Task: estimate the RPBE result for diffusion of the Si vacancy along the coincidence interface of tetragonal MoSi2(110) with bcc Ta(110) (domain matching at 3:7 surface unit cells, 24.7° twist, Ta carrying strains of 1.4% and -3.1%) (remark: the same calculation in r2SCAN missed its lab check; an idealized interface).
Answer: energy change on moving the defect from bulk MoSi₂ to the boundary (negative if energetically favourable) -0.11 eV

Task: estimate the r²SCAN result for diffusion of the interstitial C along the coincidence interface of tetragonal MoSi2(110) with β-Si3N4(0001) (commensurate 3:1 interface supercell, rotated 29.9°, Si₃N₄ strained 3.1%/2.8%) (remark: this method missed its lab check; an idealized interface).
Answer: energy change on moving the defect from bulk MoSi₂ to the boundary (negative if energetically favourable) -4.86 eV

Q: What does GGA-PBEsol give for diffusion of the pair of substitutional Cu and a vacancy on Si sites along the coincidence interface of tetragonal MoSi2(110) with Ti-terminated TiN(111) (commensurate 4:9 interface supercell, rotated 0.1°, TiN strained 0.9%/0.6%) (remark: the same calculation in r2SCAN missed its lab check; an idealized interface)?
A: The energy change on moving the defect from bulk MoSi₂ to the boundary (negative if energetically favourable) is -1.09 eV.

Task: estimate the GGA-PBEsol result for diffusion of the interstitial B along the (211) twin boundary in C11b MoSi2 (remark: not checked against measurements; some host atoms leave their sites in the lowest form).
Answer: energy change on moving the defect from bulk MoSi₂ to the boundary (negative if energetically favourable) -1.05 eV

Q: What does r²SCAN give for diffusion of the interstitial N along the coincidence interface of tetragonal MoSi2(110) with Ru(0001) (domain matching at 7:19 surface unit cells, 4.2° twist, Ru carrying strains of 1.6% and 1.3%) (remark: this method missed its lab check; an idealized interface)?
A: The energy change on moving the defect from bulk MoSi₂ to the boundary (negative if energetically favourable) is -2.52 eV.